Calculated properties

| formula | symmetry | system | functional | remark | average electron effective mass [m_0] |
|---|---|---|---|---|---|
| cubic Ca2ZrTiO6 (calcium zirconium titanium oxide) | Fm-3m | - | LAK | - | 0.67 |
| monoclinic GeSi2N4 | P21/m | +2% biaxial strain in the (001) plane | vdW-DF | - | 0.49 |
| InAl3O6 | R3 | - | revTPSS | - | 0.34 |
| trigonal Mg2HgO3 (magnesium mercury oxide) | P-3m1 | - | DFT (LDA) | - | 0.22 |
| monoclinic ordered W0.2Mo0.8S2 | Cm | +3% biaxial strain in the (100) plane | PBE+D3(BJ) | doubtful | 0.61 |
| orthorhombic Si2GeO6 | C222 | +1% biaxial strain in the (010) plane | DFT (LDA) | - | 0.55 |
| Mo4S7Se | P3m1 | - | PBE+D3(BJ) | - | 0.65 |
| Ga3As3H2 | - | nanosheet, on the lattice of Ga3P3H2 | DFT-PBE | - | 0.32 |
| Pb2ZrTiO6 | P4/mmm | - | LDA+U | - | 0.27 |
| Sc3Ge2N3O4 | I-4m2 | - | DFT-PBEsol | - | 0.93 |
| orthorhombic ordered Sn0.5Ge0.5Se | Pmn21 | -0.8% biaxial strain in the (010) plane | WC | doubtful: the gap is so narrow that the bands may be inverted | 0.21 |
| monoclinic ordered Mg0.5Zn0.5O | Pm | +1.5% shear strain between [001] and [010] | GLLB-SC | - | 0.34 |
| Rh2O3 | R-3c | +2% biaxial strain in the (0001) plane | DFT-PBE | - | 2.11 |
| NaCl-type MgSe | - | - | WC | - | 0.27 |
| rhombohedral MoSeTe | R3m | +3% shear strain between [1-100] and [0001] | PBE+D3(BJ) | doubtful | 0.53 |
| Cs2HgS2O6 | R-3m | - | DFT-PBEsol | - | 0.44 |
| Cs3CdCl5 | I4/mcm | - | DFT-r2SCAN | - | 0.54 |
| monoclinic CaPbZrTiO6 | Pm | +2% biaxial strain in the (010) plane | DFT-PBE | doubtful | 1.05 |
| orthorhombic ordered Ge0.25Si0.75O2 | Cmmm | +2.4% biaxial strain in the (001) plane | GLLB-SC | - | 0.45 |
| monoclinic InAlS3 (indium aluminum sulfide) | Cm | -3% uniaxial strain along [010], other dimensions held | PBE+D3(BJ) | - | 0.38 |
| CaHCl | - | nanosheet | DFT-PBE | - | 0.69 |
| monoclinic ordered Sn0.1Si0.4Ge0.5 | Cm | - | DFT-PBEsol | doubtful: the gap is so narrow that the bands may be inverted | 0.25 |
| tetragonal PbZrSe3 (lead zirconium selenide) | P4mm | - | SCAN | doubtful | 0.53 |
| β-GaAlO3 | C2/m | - | DFT-PBE | - | 0.31 |
| monoclinic ordered CdS0.5Se0.5 | Cm | +1% biaxial strain in the (100) plane | RPBE | - | 0.10 |
| rhombohedral HgZnSn2O6 (mercury zinc tin oxide) | R3 | - | optB88-vdW | - | 0.12 |
| Cs2PbSnCl6 | P4/m | -1% uniaxial strain along [110] | DFT-PBEsol | - | 0.23 |
| SnGeO2 | P4/nmm | +0.8% biaxial strain in the (001) plane | DFT (LDA) | - | 0.24 |
| ZnN2H4Se | P21 | - | DFT-r2SCAN | - | 0.48 |
| rhombohedral ScInO3 (scandium indium oxide) | R-3c | - | DFT-PBEsol | - | 0.33 |
| orthorhombic GaAl2As3 (gallium aluminum arsenide) | Imm2 | -1.2% uniaxial strain along [100] | mBJ | doubtful | 0.38 |
| orthorhombic Pb3ZrTi2O9 (lead zirconium titanium oxide) | Pmm2 | -0.5% biaxial strain in the (001) plane | DFT-PBEsol | doubtful | 1.08 |